Compound & Case & Method & Remark & Result \\
\hline
dissociation of adsorbed CH₃N(CH)CH₃ into adsorbed CH₃N(C)CH₃ and H on the Al/Rh-terminated RhAl(110) surface & - & optB88-vdW//rev-vdW-DF2 & not checked against measurements & ΔE of reaction with adsorbates at infinite separation -0.34 eV \\
methylated amorphous SiO₂ with 2.8 × 10¹⁴ Si-CH₃/cm² and 1.4 × 10¹⁴ OH/cm² (SiOCH model) & reaction O-H* + Hf(NMe2)4 → O-Hf(NMe2)3* + HNMe2 (Hf(NMe2)4 = tetrakis(dimethylamido)hafnium) at a full inhibitor layer of acetic acid (bound by AcOH + OH* → C2H3O2* + H2O; 0.7 per nm²), A = 1.45 nm², P = 10 Pa & transition-state theory on rev-vdW-DF2//r²SCAN+rVV10 & not checked against measurements; from a constrained structure, not a true saddle; one patch of a glass that a learned potential made; the slab may have a lower form; the top may be a constrained point on the way into the layer; with estimated vibrations & activation energy of the reaction from the adsorbed state, from the local Arrhenius slope at 250 °C 0.55 eV; log k (base 10, k in s⁻¹) for the surface reaction from the adsorbed state at 250 °C 4.6; log10 of the backward rate constant (s⁻¹) at 250 °C 0.5; log10 of the reactive sticking coefficient at 250 °C -8.7 \\
dissociation of adsorbed SiClF₃ into adsorbed SiClF₂ and F on the Ni/Si-terminated NiSi(111) surface & - & harmonic transition-state theory on optB88-vdW//rev-vdW-DF2 & the same calculation in rev-vdW-DF2 missed its lab check on barriers; the saddle is mainly another motion than the bond's breaking & log10 of the forward rate coefficient in s⁻¹ at 200 °C 5.0; log10 of the forward rate coefficient in s⁻¹ at 300 °C 6.2; log10 of the forward rate coefficient in s⁻¹ at 400 °C 7.1; log10 of the reverse rate coefficient in s⁻¹ per surface site at 300 °C, for unit coverages of the reacting species -3.2; log10 of the probability of reaction per surface impingement from the gas at 300 °C -6.5 \\
interstitial H in the near-interface region of the Al₂O₃/GaN(0001) system & 1.3 Å into the GaN from interface 1, the Ga face, (0001), of GaN against Al2O3, bonded to 1 N at charge +1, bonded to 1 Ga at charge -1, Fermi level at the VBM of GaN, against H2 molecules & DFT (r2SCAN) & one site in one model; the H stays a proton, with its electrons on the stack's own atoms; not checked against measurements & ΔE_f, charge state 0 2.09 eV \\